DFT results

Cd<sub>3</sub>Be<sub>2</sub>Se<sub>4</sub>Te (R3m, no. 160) by MN12-SX → computed min. direct gap 0.943 eV
Ca<sub>6</sub>HfS<sub>8</sub> (calcium hafnium sulfide) (Fm-3m, no. 225), uniaxially strained by +3% along [111], zero transverse strain by LDA → computed min. direct gap 2.096 eV
GaAl<sub>4</sub>AsSb<sub>4</sub> (R3m, no. 160) by TASK → computed min. direct gap 0.413 eV
CS<sub>2</sub> (Pa-3, no. 205), (001) biaxial strain, ε<sub>∥</sub> = +1.6%, ε<sub>⊥</sub> = 0 by AK13 → computed min. direct gap 3.908 eV
ZnPb<sub>4</sub>SeTe<sub>4</sub> (Imm2, no. 44) by HSE06 → computed min. direct gap 1.090 eV
B1 ZnO, uniaxially strained by +1.5% along [001], zero transverse strain by sX-LDA → computed min. direct gap 3.619 eV [observed: unstrained ZnO (P63mc): band gap 3.44 eV]
Cd<sub>5</sub>Zn<sub>2</sub>STe<sub>6</sub> (Cm, no. 8) by HSE06 → computed min. direct gap 1.556 eV
CsGaCdCl<sub>6</sub> (cesium gallium cadmium chloride) (P312, no. 149) by DD-PBE0 → computed min. direct gap 6.711 eV
LaSb (lanthanum antimonide) (F-43m, no. 216) by HSE12 → computed min. direct gap 2.039 eV
SrPdCl6 (R-3) by GLLB-SC → computed min. direct gap 2.697 eV
Cs-In compound CsIn<sub>3</sub> (I-4m2, no. 119) by HSE06 → computed min. direct gap 0.398 eV
LaSiO (R-3m, no. 166) by PBE0-1/3 → computed min. direct gap 2.283 eV, median energy of optical transitions 5.301 eV